Calculated properties

LAK on r2SCAN geometries predicts that a Ga atom (bonded to 4 O; 3.34 Å from the defect) at an O vacancy holding one H (charge +1; as H on metal; the missing O was bonded to 1 In, 1 Ga and 2 Zn; nearest metals Ga at 1.9 Å, Zn at 2.3 Å, Zn at 2.4 Å, In at 2.5 Å and Zn at 3.2 Å) in amorphous-phase InGaZnO₄ (remark: such values missed their lab check; a learned potential made the glass) has a ⁷¹Ga quadrupolar coupling constant C_Q of 6.8 MHz.